First-principles data

## Cr-Co compound CrCo₂ [No. 63]
DFT (PBEsol) results
enthalpy of formation: -0.02 eV per atom

## Cr-Rh-Ru-Al compound CrRh₄RuAl₂ [No. 123]
r2SCAN meta-GGA results
total magnetic moment per atom: 0.35 Bohr magnetons per atom

## Nb-Mg compound Nb₂Mg [No. 139]
PET-OMAD-S (machine-learned potential) results
B_0: 88 GPa

## titanium hafnium vanadium oxide (TiHf₂VO₈) [No. 21]
PBEsol+DMFT results
long-time d-shell moment in the paramagnet (maximum over sites): 0.985 Bohr magnetons
max. instantaneous d moment: 1.535 Bohr magnetons